| formula | system | functional | remark | result |
|---|---|---|---|---|
| free-standing (101) slab of polar orthorhombic (Pca21) ZrO2 with 8 cation layers | polar axis c, with 3 HF taken up on each face per 37 Å² cell | r2SCAN+rVV10 | not checked against measurements; it may have no barrier to the lower form; sensitive to the arrangement of H; only metastable; the k-mesh can miss a band edge | electron affinity E_vac − EC (bulk EC, surface with positive bound polarization charge) 1.38 eV; electron affinity from the bulk CBM at the negative polar surface 3.59 eV |
| slab model of the tetragonal HfO2 (112) surface (P42/nmc, free-standing, 8 cation layers) | indexed on a 3.6 × 3.6 × 5.2 Å cell, with 1 H2O taken up on each face per 36 Å² cell | r2SCAN+rVV10 | not checked against measurements; it may have no barrier to the lower form; sensitive to the arrangement of H; only metastable; the k-mesh can miss a band edge | electron affinity χ referenced to the bulk CBM on the side with the higher vacuum level 2.85 eV; E_vac − E_CBM(bulk) at the face with the lower vacuum level 2.66 eV |
| free-standing (110) slab of polar orthorhombic (Pca21) Hf0.5Zr0.5O2 with 8 cation layers | polar axis c, Hf and Zr in alternate planes, at -1.5% biaxial strain, bare | one-shot HSE06 on r2SCAN+rVV10 orbitals and geometries | not checked against measurements; the k-mesh can miss a band edge | electron affinity measured from the bulk EC to the mean of the two surface vacuum levels 1.03 eV |